Sn-for-Ti substitution at one site 0.2 Å below the TiN(100) surface, Sn moves off-site on relaxation by rev-vdW-DF2 (remark: this method missed its lab check on pure metals) => E_f(Sn_Ti) with μ_Sn from solid α-Sn and μ_Ti from solid Ti 3.39 eV, segregation energy relative to the equivalent site 4.2 Å below the surface (negative if this site is favored) -3.67 eV
non-crystalline In–Ga–Zn oxide with [In]:[Ga]:[Zn] = 10:1:1, O atom (bonded to 3 In at 2.01 to 2.07 Å), quenched, defect-free, sample ID 7 by LAK on r2SCAN geometries (remark: such values missed their lab check; a learned potential made the glass) => electric quadrupole coupling constant C_Q of the O-17 nucleus 5.06 MHz
F-terminated m-HfO2(-111) (18.3 F nm⁻²), Si atom (bonded to 3 H and Si; 1.5 Å above the adsorbate-free surface's top heavy atom) of intact adsorbed Si2H6, surface concentration Γ = 0.76 nm⁻² by r2SCAN+rVV10 (remark: the surface is metastable, as it has a lower form) => shortest Si–H bond length 1.48 Å, maximum bond distance r_max(Si–H) 1.50 Å, Si–Si bond length 2.34 Å
the aqueous cleavage of the Si-C bond of SiF3-CH2SiH3 (a cluster model of SiC or SiCO) by F⁻ with NH4⁺, 3 further explicit waters, etchant at 1 mol/L, its parts already together, an alternative to the lowest path found, associative path by PBE0-D3(BJ)/SMD//B3LYP-D4 (remark: this method missed its lab check; rough, as a constrained structure stands in for a saddle) => Gibbs free energy of activation ΔG‡ at 25 °C for the greatest climb from the reactants or any previously reached minimum 131.2 kJ/mol
amorphous In-Ga-Zn oxide (In:Ga:Zn = 1:3:6), O atom (bonded to 2 In and 2 Zn; 3.15 Å from the defect) at interstitial H (charge +1; as a hydroxyl; nearest metals Zn at 2.3 Å, Ga at 2.5 Å, Ga at 2.6 Å, Zn at 2.7 Å and Ga at 3.1 Å) by r2SCAN (remark: not checked against measurements; a learned potential made the glass; without the cell's charged background, about 0.2 eV higher per unit of positive charge; with the core hole its sign may differ) => initial-state chemical shift of the O 1s binding energy from its mean in the defect-free film -0.15 eV, initial-state contribution to the O 1s binding energy shift, referenced to the same atom with no defect present 0.12 eV
B3-type GaN with cation-site occupancies of 12.5% Sr and 12.5% Hf, fully relaxed Ga36Sr6Hf6N48 supercell, one special quasi-random structure by r2SCAN+rVV10 => mean net Bader charge of Ga 1.61 e, mean net Bader charge of Hf 2.29 e, mean net Bader charge of Sr 1.44 e, mean net Bader charge of N -1.68 e
gaseous Me2NNH2, name: 1,1-dimethylhydrazine by G0W0@ωB97X-D3(BJ)//ωB97X-D3(BJ) (remark: not checked against measurements) => ionisation energy of occupied level 10, counted from the highest, degenerate levels grouped 20.4 eV, ionisation energy of occupied level 11, counted from the highest, degenerate levels grouped 23.1 eV, ionisation energy of occupied level 12, counted from the highest, degenerate levels grouped 25.6 eV, ionisation energy of occupied level 13, counted from the highest, degenerate levels grouped 30.2 eV
4H-SiC, gallium atom occupying a carbon lattice site, 4H polytype, C(h) site, neutral charge state, 1 unpaired electron, defect concentration 1×10²⁰ cm⁻³, directionally averaged by PBEsol (partly with r2SCAN force constants) + T-matrix and Boltzmann transport (remark: the same calculation in r2SCAN missed its lab check; leaves out scattering by the defect's spin or reorientation; rough, as its electronic state depends on the k-points; sensitive to a small gap between the defect's levels) => phonon thermal conductivity at room temperature with mean free paths limited to 20 nm by boundary scattering 21.4 W/m-K, phonon thermal conductivity at room temperature with mean free paths limited to 100 nm by boundary scattering 39.6 W/m-K, phonon thermal conductivity at room temperature with mean free paths limited to 1000 nm by boundary scattering 60.9 W/m-K
hydroxylated m-ZrO2(001) with 7.5 bridging OH/nm², band of the Si-O stretch of O bonded to Si and two Zr (mixed with the skeletal bend at Si bonded to three C and O; one mode per cell) at the reacting site after the step O-H* + SiMe3(NMe2) → O-SiMe3* + HNMe2, 1.1 nm² surface cell by PBEsol (remark: not checked against measurements; the product may have lower forms; rough, from few k-points) => in-plane IR intensity per cell (x + y) 100 km/mol
O on C's site with added H near the interface of nitrided SiO2 on the polar faces of 4H-SiC, d = 6.8 Å into 4H-SiC, interface 1, 4H-SiC (0001) (Si face)/nitrided SiO2 by HISS (remark: one site in one model; the passivant doesn't stay bonded at the defect; the same calculation in HSE06 missed its lab check) => +3/+1 CTL referenced to the 4H-SiC VBM 0.59 eV, +1/0 CTL referenced to the 4H-SiC VBM 3.23 eV, 0/-1 CTL referenced to the 4H-SiC VBM 3.48 eV
NbSi2 in P6222, dissolved Ca, rich limits set by the pure elements or spontaneous vacancies, ignoring other compounds by PBEsol on r2SCAN geometries (remark: the same calculation in r2SCAN missed its lab check) => equilibrium Ea for Si-vacancy-assisted diffusion from the ground-state site, Nb-rich 2.25 eV, equilibrium activation energy for diffusion by the Si vacancy mechanism, relative to its most stable site (Si-rich limit) 5.71 eV
wurtzite AlN in P63mc, Os on Al's site, net spin 2 μB at charge -1 and 3 μB at charge -2 by HSE06 (remark: a lower electronic state was found; the carrier changes its orbital on the way; one vibration describes it poorly; such barriers missed their lab check, and real ones can be far lower) => classical barrier to electron trapping by the defect in charge state -1, from configuration-coordinate curves 0.02 eV, Marcus-theory energy barrier to electron capture, initial charge -1 0.00 eV, Marcus barrier height for hole trapping at the defect with charge -2 2.40 eV
gaseous GaClBr, name: bromochlorogallium by G0W0@ωB97X-D3(BJ)//ωB97X-D3(BJ) (remark: not checked against measurements) => ionisation energy of occupied level 7, counted from the highest, degenerate levels grouped 14.8 eV, ionisation energy of occupied level 8, counted from the highest, degenerate levels grouped 15.4 eV, ionisation energy of occupied level 9, counted from the highest, degenerate levels grouped 23.9 eV, ionisation energy of occupied level 10, counted from the highest, degenerate levels grouped 24.3 eV, ionisation energy of occupied level 11, counted from the highest, degenerate levels grouped 24.8 eV, ionisation energy of occupied level 12, counted from the highest, degenerate levels grouped 25.1 eV
an adlayer of MeCp on Ir(100), 1.86 nm² cell by RPBE//rev-vdW-DF2 (remark: not checked against measurements) => average formation energy per adsorbate with respect to CH4 and H2 gases, 0.5 adsorbates/nm² 5.55 eV, average formation energy per adsorbate with respect to CH4 and H2 gases, 1.1 adsorbates/nm² 5.63 eV, average formation energy per adsorbate with respect to CH4 and H2 gases, 1.6 adsorbates/nm² 5.70 eV, average formation energy per adsorbate with respect to CH4 and H2 gases, 2.1 adsorbates/nm² 5.79 eV, average formation energy per adsorbate with respect to CH4 and H2 gases, 2.7 adsorbates/nm² 5.99 eV
amorphous In-Ga-O with In:Ga = 2:1, O atom (bonded to 3 In and 1 Ga at 1.87 to 2.31 Å), quenched, defect-free, sample ID 3 by r2SCAN with semicore states (remark: such values missed their lab check; a learned potential made the glass; the sign means little, as η is near 1) => electric quadrupole coupling constant C_Q of the O-17 nucleus 2.85 MHz
a-In2O3, O atom (bonded to 4 In; 3.13 Å from the defect) (the higher in coupling of 2 such) at interstitial H (charge -1; as a hydroxyl; nearest metals In at 2.5 Å, In at 2.6 Å, In at 2.7 Å, In at 2.9 Å and In at 3.0 Å) by LAK on r2SCAN geometries (remark: such values missed their lab check; a learned potential made the glass; it may ionize in a larger cell; metals trap two of the electrons, and in HSE06 such forms are almost never as stable as charge +1) => electric quadrupole coupling constant C_Q of the O-17 nucleus -1.39 MHz
fragmentation SiH3N(CH3)2(a) → N(CH3)2(a) + SiH3(a) on (210)-oriented HfSi with silicon termination (axis convention b < c < a) by RPBE//rev-vdW-DF2 => energy barrier for the surface reaction from the adsorbed initial state 0.65 eV, transition-state energy relative to the gas-phase reactant 0.04 eV
SiO2(101) (α-cristobalite, single SiOH: 4.9 nm⁻²), N atom (in C2H7GaN; bonded to 2 H and Ga; accepting an H bond from O) of the adsorbed product of the step O-GaEt2* + NH3 → O-GaEt(NH2)* + C2H6 (earlier: GaEt3 binds at O-H and loses Et as C2H6), surface concentration Γ = 0.61 nm⁻² by HSE06 ΔSCF on r2SCAN+rVV10 geometries (remark: not checked against measurements; the product may have lower forms) => N 1s binding energy shift relative to N bonded to 3 H in gas-phase NH3 -1.13 eV
intermediate IM2 in the attack of HF on Ga(OH)2(H2O)-AsH2 (a molecular model of GaAs) leading to Ga–As cleavage in water, no further explicit waters, etchant at 1 mol/L, a path on which the metal first binds the new group; at this point: with the bond whole and a new group other than water on the metal by B3LYP-D4/C-PCM => Ga–As distance to the leaving group 2.481 Å, new-bond length d(Ga–F) 1.836 Å, angle subtended at the central atom by the added group and the leaving group 104 °
GaAs, tungsten atom occupying a gallium lattice site, charge 0, spin 1/2, about D2d symmetry, nucleus: Ga with 4 As at 2.45 to 2.47 Å, 4.02 Å from the atom with the most spin, mean of 4 alike by HSE06 (remark: the ground state is unsure) => ∫(ρ↑ − ρ↓) dV over the atom's Voronoi cell 0.023 electrons, integrated s spin density inside the atomic PAW sphere 0.009 electrons, atomic p spin population ρp (PAW sphere) 0.015 electrons
non-crystalline In–Ga–Zn oxide with [In]:[Ga]:[Zn] = 2:1:2, O atom (bonded to 3 In and 1 Zn; 3.31 Å from the defect) at an O vacancy (charge +2; the missing O was bonded to 3 In; nearest metals In at 2.3 Å, In at 2.4 Å, In at 2.5 Å, Zn at 3.2 Å and In at 3.4 Å) by LAK on r2SCAN geometries (remark: such values missed their lab check; a learned potential made the glass; includes a lasting rearrangement of the glass) => electric quadrupole coupling constant C_Q of the O-17 nucleus 2.14 MHz
diamond cubic Si in Fd-3m, Au on Si's site next to interstitial Cr, charge +1, spin 1, about C3v symmetry, nucleus: Si with 4 Si at 2.36 Å, 6.1 Å from the atom with the most spin, mean of 6 alike by r2SCAN on HSE06 geometries (remark: may be spin-contaminated; the isotropic part lacks core polarization) => isotropic hyperfine constant a(²⁹Si) 8.54 MHz, b(²⁹Si) (A∥ = a + 2b) 1.59 MHz
amorphous Ga-Zn-O with Ga:Zn = 2:1, O atom (bonded to 3 Ga and 1 Zn; to 2 Ga and 1 Zn without the defect; 2.80 Å from the defect) at interstitial H (charge -1; as a hydroxyl; nearest metals Ga at 2.4 Å, Ga at 2.6 Å, Ga at 2.9 Å, Zn at 3.0 Å and Ga at 3.1 Å) by HSE06 on r2SCAN geometries (remark: such values missed their lab check; a learned potential made the glass; metals trap two of the electrons) => electric quadrupole coupling constant C_Q of the O-17 nucleus 2.34 MHz
breaking of the silicon–silicon bond in SiH3-SiH3 (a molecular model of silicon) by the OH⁻ ion in water, no extra explicit waters, [etchant] = 1 mol/L, by an associative mechanism by LC-ωPBE-D3(BJ)/SMD//B3LYP-D4 (remark: this method missed its lab check; the vibrations don't confirm a saddle; with so few waters the barrier may be far off) => Gibbs free energy of activation ΔG‡ at 25 °C for the greatest climb from the reactants or any previously reached minimum 33.1 kJ/mol, log₁₀(k_TST/s⁻¹) per bond (25 °C, [etchant] = 1 M) 7.0
interstitial H in amorphous In-Ga oxide (In:Ga = 1:5), 180-atom sample no. 1 by r2SCAN + transition-state theory (remark: a learned potential made the glass; the activation energy is too high, to judge by measurements) => base-10 logarithm of the defect diffusivity in cm²/s at 100 °C, Fermi energy at the conduction band edge, with trapping at charge -1 -19.8, base-10 logarithm of the defect diffusivity in cm²/s at 200 °C, Fermi energy at the conduction band edge, with trapping at charge -1 -15.9
O2 adsorbed on Al/Cu-terminated η2-CuAl (001) (b < c < a axis convention) by optB88-vdW//rev-vdW-DF2 (remark: the same calculation in rev-vdW-DF2 missed its lab check on binding energies; some starts fell apart, so it may be short-lived) => ΔG_ads (harmonic approximation, 200 °C, 10 Pa) -2.48 eV, ΔG_ads (harmonic approximation, 300 °C, 10 Pa) -2.24 eV, ΔG_ads (harmonic approximation, 400 °C, 10 Pa) -2.00 eV
a single Ag adatom at a B step (with a triangular microfacet) of Ti(0001) by transition-state theory on PBEsol (remark: the same calculation in r2SCAN+rVV10 missed its lab check on barriers; the prefactor is assumed, and may be tenfold off) => push-out rate per path for descending the step at 25 °C 5.3e+06 s⁻¹, push-out rate per path for descending the step at 100 °C 6.6e+07 s⁻¹, push-out rate per path for descending the step at 250 °C 1.2e+09 s⁻¹, push-out rate per path for descending the step at 400 °C 5.7e+09 s⁻¹
intermediate in the aqueous oxidation of the Si-Ge bond of SiH(GeH3)(OH)-GeH3 (a cluster model of SiGe) by H2O2 with HF, 3 further explicit waters, etchant at 1 mol/L, its parts already together, multistep oxidation; at this point: adduct by B3LYP-D4/C-PCM => Si–Ge distance to the leaving group 2.392 Å
clean h-La2O3(0001), ligand transfer O* + Hacac → O-H* + acac*, which hands acac to a top La atom (originally bonded to 6 O), 1.20 nm² supercell by r2SCAN+rVV10 => O-La separation at the saddle point (bond formed in the reaction) 2.55 Å, H-O separation at the saddle point (bond formed in the reaction) 1.72 Å, H-O separation at the saddle point (bond broken in the reaction) 1.02 Å, lower bound on ν‡, the imaginary frequency at the saddle point 84 cm-1
O2 at the mono-H-terminated Ge(111) surface, one H per topmost Ge, not dissociated, surface concentration 0.80E14 cm-2 by r2SCAN+rVV10 (remark: not checked against measurements; at best metastable, as a reacted form is lower in r2SCAN+rVV10) => adsorption energy (negative if bound) -0.07 eV
gas-phase silylation Ni(CH2CHCH2)Cp + Si2Cl6 → Ni(SiCl3)Cp + SiCl3CH2CHCH2 by ωB97M-V//ωB97X-D3(BJ) (remark: not checked against measurements; a ground state's spin is unsure) => enthalpy change of the reaction at 298 K 8.8 kJ/mol, reaction Gibbs energy ΔrG at 100 °C and 1 bar -12.8 kJ/mol, reaction Gibbs energy ΔrG at 200 °C and 1 bar -18.1 kJ/mol, reaction Gibbs energy ΔrG at 300 °C and 1 bar -23.3 kJ/mol, reaction Gibbs energy ΔrG at 400 °C and 1 bar -28.4 kJ/mol
Co_i in amorphous Ge2As3Se5, EF at midgap by HSE06 on r2SCAN geometries (remark: not checked against measurements; a learned potential made the glass; the guest binds to a flaw of the glass in some cells) => minimum-energy charge state q 1 e